At the r2SCAN level, an O atom (bonded to 1 In, 1 Ga and 1 Zn at 1.81 to 2.04 Å) in InGaZnO4 quenched into the amorphous state at 3 K ps⁻¹ (sample 2, generated by quenching, no defect introduced) (remark: such values missed their lab check; a learned potential made the glass) shows a nuclear quadrupole coupling constant C_Q of ¹⁷O of 5.86 MHz and an electric field gradient asymmetry parameter of 0.20.